HCl-dosed m-HfO2(-111), initially clean, at an uptake of 5.3 HCl nm⁻², periodic surface cell, 1.31 nm² in area | r²SCAN+rVV10 (remark: a rebuilt layer, which a real surface needn't reach; from a provisional projection) | average Cl–Hf ICOHP of added Cl bonded to 1 Hf -3.87 eV | mean BO(Cl–Hf) by ICOBI, added Cl bonded to 1 Hf 0.60
theta-Al2O3 in C2/m, Hf_Al–Hf_Al pair, lowest-energy configuration for each charge state | HSE06 (remark: not checked against measurements) | relaxation volume in charge state +1 with the Fermi level at the valence band maximum 22.4 Å3 | Ω_rel for q = +1 with EF at the conduction-band minimum 29.7 Å3
amorphous Ga-Zn oxide (Ga:Zn = 1:1), O atom (bonded to 2 Ga and 1 Zn at 1.84 to 2.03 Å), defect-free, quenched sample 4 | r2SCAN (remark: such values missed their lab check; a learned potential made the glass) | ¹⁷O QCC (C_Q) 3.71 MHz | quadrupole asymmetry parameter η 0.47
Au in Fm-3m, molybdenum diffusion by exchange with a vacancy, substitutional on the Au site, paired with V_Au | r2SCAN | net Bader charge of the Mo atom in the transition state 1.02 e | Mo magnetic moment at the saddle point 3.10 Bohr magnetons | relaxation volume at the saddle point -2.5 Å3 | shortest Mo-Au interatomic distance at the saddle point 2.71 angstrom
(CH3)2NNH2(a) → N(CH3)2(a) + NH2(a) on fluorine-precovered molybdenum (110) at 10.7 F nm⁻², slab area 1.12 × 10⁻¹⁴ cm² per cell | harmonic transition-state theory on RPBE//rev-vdW-DF2 (remark: the layer rearranges into a higher form than its reference, and a lower one may exist; the layer has a lower arrangement that the search missed; may be too fast, as any rise to the separated fragments isn't counted) | log10 of the rate constant of the forward reaction in s⁻¹ at 200 °C 7.4 | log10 of the rate constant of the forward reaction in s⁻¹ at 300 °C 8.5 | log10 of the rate constant of the forward reaction in s⁻¹ at 400 °C 9.3
bilayer of GaSe-type GaInSe2 (Se-In-Ga-Se from the bottom) on ZrSe2 in AbC AccA stacking, stacking sequence read from the bottom up, capital letters denote anions, lattice-matched by strain | rev-vdW-DF2 with spin-orbit coupling (remark: not checked against measurements) | theoretical Eg 0.44 eV
InP in P63mc, wurtzite phase, under uniaxial tensile stress in the [2-1-10] direction | r2SCAN | shortest interatomic distance d(In–P) at the highest stress for pairs that were neighbours before straining 2.55 angstrom | longest In-P distance at maximum stress among pairs that are neighbours in the undeformed lattice 2.80 angstrom
rutile SnO2 in P42/mnm, point defect Zn_Sn, charge 0, spin 1, about C2v symmetry, nucleus: Sn with 6 O at 2.03 to 2.08 Å, 3.59 Å from the atom with the most spin, mean of 4 alike | r²SCAN on HSE06 geometries (remark: a lower, rearranged state exists; the isotropic part lacks core polarization) | ¹¹⁹Sn isotropic hyperfine parameter 18.2 MHz | ¹¹⁹Sn dipolar hyperfine coupling T (A∥ = a_iso + 2T) -0.50 MHz
surface reaction SiCl3CH3_ads → SiCl2CH3_ads + Cl_ads on single-crystal Co(0001) | RPBE//rev-vdW-DF2 (remark: not checked against measurements) | ΔE of reaction with adsorbates at infinite separation -0.86 eV
monoclinic ZrO2 in P21/c, Si_Zr–Ge_Zr pair, charge +1, spin 1/2, about C1 symmetry, nucleus: Zr with 7 O at 2.00 to 2.44 Å, 2.12 Å from the atom with the most spin | r²SCAN on HSE06 geometries (remark: the isotropic part is numerically unsure by about 3 MHz; the isotropic part lacks core polarization; in a test radical the isotropic part was over 25% off the all-electron value) | isotropic component of the ⁹¹Zr hyperfine tensor 10.8 MHz
surface reaction CF2C(O)CC(CF3)O_ads → CF3C(O)CC(CF)O_ads + F_ads on single-crystal Rh(100) | harmonic transition-state theory on rev-vdW-DF2 (remark: this method missed its lab check on barriers) | log10 of the rate constant of the forward reaction in s⁻¹ at 200 °C 7.9 | log10 of the rate constant of the forward reaction in s⁻¹ at 300 °C 8.9 | log10 of the rate constant of the forward reaction in s⁻¹ at 400 °C 9.6 | common logarithm of the rate constant of the back reaction in s⁻¹ per site, at 300 °C and unit coverages 2.0
gaseous TaF5(SMe2), name: (dimethyl sulfide)pentafluorotantalum | G0W0@ωB97X-D3(BJ)//ωB97X-D3(BJ) (remark: not checked against measurements) | ionisation energy of occupied level 1, counted from the highest, degenerate levels grouped 10.9 eV | ionisation energy of occupied level 2, counted from the highest, degenerate levels grouped 12.8 eV | ionisation energy of occupied level 3, counted from the highest, degenerate levels grouped 14.0 eV | ionisation energy of occupied level 4, counted from the highest, degenerate levels grouped 14.1 eV | ionisation energy of occupied level 5, counted from the highest, degenerate levels grouped 14.7 eV | ionisation energy of occupied level 6, counted from the highest, degenerate levels grouped 15.2 eV
B diffusion along the Rh(111)/N-terminated TiN(111) coincidence interface, 16:13 coincidence cell, rotation angle 13.9°, TiN strained by -0.4% and -0.4% | PBEsol (remark: the same calculation in r2SCAN missed its lab check; an idealized interface) | ΔE_seg (reference: most stable solute site in bulk Rh, negative = segregation favored) -0.22 eV
gas-phase dissociation Hf(NMe2)3(OAc) → Hf(NMe2)3 + OAc | PBE0-D3(BJ)//ωB97X-D3(BJ) (remark: not checked against measurements) | bond dissociation energy D_0 5.61 eV
Ti3SiC2 in P63/mmc, tin hopping between interstitial positions | r2SCAN (remark: not checked against measurements) | activation energy for migration within the (001) plane 1.38 eV | highest saddle-point energy along the Sn diffusion path relative to bulk Sn 2.88 eV
ZnMgO2 in Pmc21, point defect Gd_Zn, ordered phase of the alloy | HSE06 | Gd–O nearest-neighbour bond length for charge +1 2.15 angstrom | off-center displacement of Gd (charge state +1) 0.11 angstrom
amorphous SiO2/amorphous InGaZnO4 heterostructure, Ga atom (bonded to 3 O at 1.83 to 1.89 Å and 1 N at 1.91 Å; bonded to the added N; 2.7 Å into the amorphous InGaZnO4 from the interface) at an O vacancy with added N (charge 0; spin moment 1 μB; 1.3 Å into the amorphous InGaZnO4 from the interface) in a stack | HSE06 ΔSCF (remark: atoms' shifts narrowly missed their lab check; one small model of the interface; the mean of any spin-split line) | Ga 2p core-level shift relative to the same atom in the defect-free structure -0.04 eV
the reaction Ru(C6H6)(chd)* → Ru(C6H6)* + chd* on Ru(10-15) precovered with 5.9 CO per nm², 1.69 nm² cell, chd: 1,3-cyclohexadiene | optB88-vdW//rev-vdW-DF2 (remark: the same calculation in rev-vdW-DF2 missed its lab check on clean surfaces' barriers; the barrier may be too high, as the path starts above the reactants' lowest state; DFT didn't follow the whole path; it binds differently on the clean surface) | TS energy shift, covered minus clean surface, gas-referenced 1.69 eV
clean AlN(10-10), etch step CH2F2(g) → CH2 (on 1 N) + 2 F (each on 1 Al), with the surface's Al-N formed, and Al-N parted (CH2F2 breaking its C-F bond), simulation box with 0.93 nm² in-plane area | transition-state theory on HSE06-D3(BJ)//r²SCAN+rVV10 (remark: not checked against measurements; crowded by its periodic images) | log10 of the reaction rate per free site in s⁻¹ from the gas phase at 1 Torr and 250 °C -0.6 | log10 of the reaction rate per free site in s⁻¹ from the gas phase at 1 Torr and 600 °C 0.5 | log10(k/s⁻¹) for barrier crossing from the adsorbed state at 25 °C -4.5 | log10(k/s⁻¹) for barrier crossing from the adsorbed state at 250 °C 3.0 | log10(k/s⁻¹) for barrier crossing from the adsorbed state at 600 °C 7.0
antiparallel bilayer of H-WTe2 on ZrS2 in AbC AcA stacking, stacking sequence read from the bottom up, capital letters denote anions, lattice-matched by strain | LDA (remark: not checked against measurements; rough, as the gap is nearly or fully closed; a negative gap means that bands overlap) | theoretical Eg -0.10 eV
(111)-oriented CaTiO3/CaHfO3 perovskite superlattice, period of 1 + 1 cation planes, relaxed to zero stress | LDA (remark: not checked against measurements) | total energy minus the combined energy of 0.5 CaTiO3 and 0.5 CaHfO3, each in the perovskite structure 62.8 meV per formula unit
H-terminated Ge(001)-(2×1), reaction Si3H8(g) + H* → Si2H5* + SiH4(g) (exchange with a surface group; the molecule's Si atom gives one of its own H atoms to the leaving group, and takes the surface's) at a surface Ge atom, slab model with a 2.56 nm² lateral cell | RPBE//r²SCAN+rVV10 (remark: not checked against measurements) | adsorption energy prior to reaction, negative for binding 0.43 eV | energy of the separated products relative to the separated reactants -0.06 eV | energy change from separated reactants to products still adsorbed on the surface 0.08 eV | E_des of the gaseous product -0.14 eV
adsorbed CH2CCHC(CH2)O on Al/Ru-terminated RuAl(110) | rev-vdW-DF2 (remark: this method missed its lab check) | reaction energy to form it from the gases CH4, H2O and H2 4.50 eV
one Zn atom on free-standing monolayer 1H-MoTe2 with one Te vacancy in the upper face, where it lands from above, in a periodic sheet of 62 atoms | r²SCAN+rVV10 | highest occupied molecular orbital (HOMO) energy with respect to the vacuum on the atom's side of the sheet -4.99 eV | ε_LUMO relative to E_vac on the atom's side -4.21 eV